Simulation summary

crystal; case; functional; largest force drawing SiH back toward the surface [eV/Å]; SiH height relative to its initial position at maximum force [angstrom]; SiH exit angle relative to the normal as it clears the surface [°]; lateral center-of-mass kinetic energy of SiH upon detachment from the surface [eV]; ro-vibrational KE of SiH upon detachment from the surface [eV]; slab kinetic energy as SiH clears the surface [eV]
Si(111) with a monolayer of H in on-top sites (one per top-layer Si); recoil ejection of SiH from the surface, one run with SiH recoiling as a unit at an initial 8.74 eV along the outward normal, bound to the surface by 3 Si–Si bonds, its Si starting 1.50 Å below the uppermost atom, 1.15 nm² supercell at 0 K; r²SCAN molecular dynamics; 5.23; 1.22; 2; 0.00; 0.25; 0.95